First-principles data

When MnFe2Pt2Ni5 (space group No. 12) is calculated with PBEsol, the density of states within about 0.4 eV of the Fermi level is 0.987 states/eV per atom, the spin polarisation near the Fermi level is -27.67 % and the largest spin moment on one atom is 3.221 μB. When a neutral Sn-on-Se antisite defect (SnSe) in AgCu2SnSe4 (space group No. 121) (supercell of 32 atoms) is calculated with HSE06 (remark: doubtful: the run may have ended in a false, metastable or unconverged electronic or spin state), the density of states within about 0.4 eV of the Fermi level is 0.275 states/eV per atom. We ran r2SCAN on Re incorporated on the Mn sublattice (Re_Mn) in V3CrMn (space group No. 15) (site fraction 1/6) and found that its density of states within about 0.4 eV of the Fermi level is 0.777 states/eV per atom. When Sn incorporated on the Ga sublattice (SnGa) (next to 6 Cr, 4 Ga and 4 Mn) in Cr3MnGa2 (space group No. 99) (site fraction 1/8) is calculated with LDA, the density of states within about 0.4 eV of the Fermi level is 0.842 states/eV per atom. We ran LDA on Ag2AlGaTe4 (space group No. 7) and found that its density of states within about 0.4 eV of the Fermi level is 0.144 states/eV per atom. When Zr6IrSb2 (space group No. 157) is calculated with MGGAC, the density of states within about 0.4 eV of the Fermi level is 0.703 states/eV per atom. When a neutral Fe-on-Zn antisite in TiFe4Zn (space group F-43m) (24-atom cell) is calculated with PBEsol (remark: doubtful), the density of states within about 0.4 eV of the Fermi level is 0.846 states/eV per atom, the spin polarisation near the Fermi level is -4.64 %, the net spin moment of the cell is 25.88 μB and the largest spin moment on one atom is 2.799 μB. When a neutral C-site vacancy (VC) in Nb4AuSiC2 (space group No. 187) (supercell of 32 atoms) is calculated with r2SCAN, the density of states within about 0.4 eV of the Fermi level is 0.507 states/eV per atom.